Simulation summary

[r2SCAN meta-GGA] post-perovskite MgGeO3 (Cmcm), Nb dopant on a Mg site (Nb_Mg), substitution level 1/6: lattice constant a = 2.875 Å, lattice constant b = 9.510 Å, lattice constant c = 6.972 Å, mean distance from the doped site to its 8 nearest neighbours = 2.272 Å, change in volume per atom = 4.865 %